Computed values

HSE06 on r2SCAN geometries predicts that a Zn atom (bonded to 4 O; 3.13 Å from the defect) at interstitial H (charge -1; as a hydroxyl; nearest metals Ga at 2.4 Å, Ga at 2.4 Å, Zn at 2.6 Å, Zn at 3.1 Å and Zn at 3.1 Å) in amorphous form of InGaZnO₄ (remark: such values missed their lab check; a learned potential made the glass; metals trap two of the electrons, and in HSE06 such forms are almost never as stable as charge +1; includes a lasting rearrangement of the glass) has a ⁶⁷Zn quadrupolar coupling constant C_Q of 27.1 MHz.